{"compound": "CuZnAuSiTe₄", "space_group": "I-4, #82", "method": "r2SCAN+rVV10", "net magnetic moment μ [μB/atom]": 0.00}
{"compound": "γ2-AuZn₃", "method": "r²SCAN", "shear modulus G [GPa]": 33, "E-modulus [GPa]": 89}
{"compound": "carlfriesite (CaTe₃O₈)", "method": "r2SCAN+rVV10", "ρ_calc [g/cm³]": 5.78, "E_compound − E_competing phases [meV/atom]": -38, "cohesive energy (E_coh) [eV atom⁻¹]": 4.32, "experiment": "density 5.699 g/cm³ (carlfriesite, calculated from cell, X-ray)"}
{"compound": "Cu2SiTe3", "space_group": "Cmc21", "method": "HSE06 with independent particles", "electronic dielectric constant ε_∞ (HSE06, IPA)": 9.68, "linear absorption coefficient at a wavelength of 248 nm from HSE06 hybrid-functional bands [per μm]": 92.50}
{"compound": "cobalt diarsenide", "space_group": "P2₁/c, #14", "method": "DD-r2SCANH with spin-orbit coupling", "calculated band gap [eV]": 0.34, "experiment": "band gap 0.35 eV (thermal gap, approximate)"}
{"compound": "Sr4Nb25O40", "space_group": "P2/m", "method": "r2SCAN, for the best-conducting or the mean polarisation", "remark": "above a zero of ε1 at 0.65 eV that is too damped to count", "lowest plasmon energy for the electric field along the most conductive direction or averaged over directions [eV]": 12.66}
{"compound": "zinc-blende BeSe", "space_group": "F-43m", "method": "AMSET without the carriers' screening of phonons (r2SCAN's bands fitted to HSE06's, with spin-orbit coupling)", "polar optical phonon (POP) fraction of intrinsic hole scattering at 600 K [%]": 88, "AMSET p-type PF_best/PF_worst at 600 K and the optimal doping for the best axis": 1.0, "AMSET best-axis power factor S²σ at optimal hole doping at 600 K [μW/(cm K²)]": 15.3, "AMSET-predicted p-type electrical conductivity at a carrier density of 10¹⁹ cm⁻³ and T = 600 K [S/cm]": 42, "AMSET carrier mobility at a p-type doping level of 10¹⁹ cm⁻³ and T = 600 K [cm²/Vs]": 26}
{"compound": "Na₂BeSiO₄", "space_group": "P2₁/c, #14", "method": "r²SCAN", "lattice thermal conductivity along the most conductive direction at room temperature (BTE, r2SCAN) [W/(m K)]": 4.83}